formula  space group  system  functional  remark  highest phonon wavenumber at q = 0 (without LO–TO splitting) [cm-1]
PtAgF₆  R3̄, no. 148  -  PET-MAD-S 1.6 (machine-learned potential)  without LO-TO splitting  578
C₁₄H₄S₁₂  P1̄, no. 2  at 4 GPa  r²SCAN+D3(BJ)  without LO-TO splitting  3193
HgPbSe  P3m1  -  GGA-PBEsol  without LO-TO splitting  104
C10H2F4O2S  P-1  at 1 GPa  HSE06+D3(BJ)  without LO-TO splitting  3310